First-principles data

Compound & Symmetry & Theory & Volume [Å³ per atom] \\
\hline
ordered Hf0.5Ti0.5Ag2Al & P-6m2 & r2SCAN+SOC & 17.7 \\